First-principles data

LiTlBr2 (Cmcm) / DD-r2SCANH / calculated electronic band gap 4.96 eV
Zn2SbBr (I-42d) / PET-MAD-S 1.6 (machine-learned potential) / formation energy -0.43 eV atom⁻¹
barium diazenide (C2/c), at the lattice parameters of RaN2 / r²SCAN / avg. NN distance r_NN 1.708 Å / mean distance d_avg of the 10 nearest atoms from the Ba site 3.012 Å
WPt3 (Pm-3m) / r²SCAN (remark: doubtful) / electron-phonon coupling constant λ 1.630 / electron mean free path (EMFP) at room temperature 1.067 nm
CaYIr2Ga (Imm2), shear strain of +4.5% between the [001] and [100] directions / SCAN / calculated electronic band gap 0.00 eV
CsZn4BiAs2 (P4/mmm), +1% strain applied along the [001] axis / revTPSS / calculated electronic band gap 0.00 eV
ordered SrS0.5Te0.5 (R-3m), at the lattice parameters of Ba2STe / HSE / calculated smallest valence-to-conduction band gap at the same k-point 2.782 eV
TaMo3Se7Te (P3m1), at 1.5 GPa / r2SCAN+D3(BJ) (remark: without LO-TO splitting) / highest phonon wavenumber at q = 0 (without LO–TO splitting) 348 1/cm
D019 Ni3In, -2.4% strain applied along the [1-100] axis / HISS (remark: doubtful: the cell isn't fully relaxed) / average volume per atom 14.4 Å3/atom
6H-carborundum, +1% (10-10) biaxial strain, out-of-plane dimension fixed / r2SCAN+D4 / strain energy E_s 3.805 meV per atom / ⟨σ_∥⟩ (tension positive) 5.819 GPa
ordered Mg0.5Cd0.25Zn0.25O (P-4m2), -1% strain applied along the [001] axis / BLYP / average volume per atom 13.6 Å3/atom
Ta5VC6 (P-3m1) / r²SCAN / formation energy -0.70 eV atom⁻¹